DFT results

Within one-shot HSE06 on r2SCAN+rVV10 orbitals and geometries, an unsupported 4-cation-layer Hf0.5Zr0.5O2 (001) slab cleaved from the tetragonal P42/nmc phase (indexed on a 3.6 × 3.6 × 5.2 Å cell, Hf and Zr in alternate planes, in-plane lattice relaxed, with areas as cut, bare) (remark: not checked against measurements; the film left that phase as it relaxed, and what it became depends on the search; the k-mesh can miss a band edge) is found to have an electron affinity (mean of both faces) of 3.02 eV.